Calculated properties

When S substituting for Cl in Cu2Te2O5Cl2 (P-4) (12.5% S) is calculated with DFT (r2SCAN) (remark: not the ground state), the lattice constant a is 7.707 Å, the lattice constant c is 6.271 Å, the mean distance from the doped site to its nearest neighbour is 2.146 Å and the change in volume per atom is -0.482 %.